According to PBEsol, MnTiF$_{6}$ (manganese titanium fluoride) (space group P-1, triclinic) (remark: doubtful) has an effective mass of electrons of 2.97 m_0.
At the r²SCAN level, SrCaFeN$_{2}$ (strontium calcium iron nitride) (space group C2/m, monoclinic) (uniaxial ε_[100] = -2.25%, ε$_{⊥}$ = 0) shows an effective mass of electrons of 1.11 m_0.
According to LDA, Ga$_{2}$In$_{4}$SSe$_{5}$ (space group P3m1, trigonal) has an effective mass of electrons of 0.09 m_0.
At the optB86b-vdW level, S$_{2}$Si (space group P6$_{3}$22, hexagonal) shows an effective mass of electrons of 0.41 m_0.
According to PBEsol, B6Bi (space group R-3m) has an effective mass of electrons of 0.15 m_0.
According to TPSS, double perovskite Ba$_{2}$NbO$_{6}$Y (remark: doubtful) has an effective mass of electrons of 0.68 m_0.
At the MVS level, CsKSn$_{2}$As$_{2}$ (cesium potassium tin arsenide) (space group P3m1, trigonal) (remark: doubtful) shows an effective mass of electrons of 0.15 m_0.
According to PBEsol, Pb$_{3}$Se$_{5}$TeZn$_{3}$ (space group P3m1, trigonal) has an effective mass of electrons of 0.47 m_0.
At the LDA level, SrO (strontium oxide) (space group P6$_{3}$/mmc, hexagonal) (-1% isotropic strain within the (11-20) plane) (remark: doubtful) shows an effective mass of electrons of 0.69 m_0. When unstrained SrO (Fm-3m) is measured, the electron mass is 0.77 m_e (polaron, Hall mobility).
At the r²SCAN level, V$_{2}$MoO$_{8}$ (vanadium molybdenum oxide) (space group Cmm2, orthorhombic) (uniaxial strain ∥ [100]: -0.75%) shows an effective mass of electrons of 1.06 m_0.
At the HLE17 level, ordered Al$_{0.5}$Ga$_{0.5}$Te (space group Cm, monoclinic) (remark: doubtful) shows an effective mass of electrons of 0.36 m_0.
At the PBEsol+SOC level, cubic NaNbO$_{3}$ shows an effective mass of electrons of 0.39 m_0.
At the PBEsol level, LaYAl$_{2}$O$_{6}$ (lanthanum yttrium aluminum oxide) (space group Imm2, orthorhombic) (uniaxial strain ∥ [100]: +0.8%) shows an effective mass of electrons of 0.78 m_0.
According to LDA, C$_{10}$H$_{10}$I$_{2}$CdN$_{6}$O$_{2}$ (space group P-1, triclinic) (remark: doubtful) has an effective mass of electrons of 4.27 m_0.
According to GLLB-SC, InGaSSe (space group Pmn21) (-1% biaxial strain in the (001) plane) has an effective mass of electrons of 0.39 m_0.
At the r²SCAN level, Cd5Zn2S6Se (space group R3m) shows an effective mass of electrons of 0.15 m_0.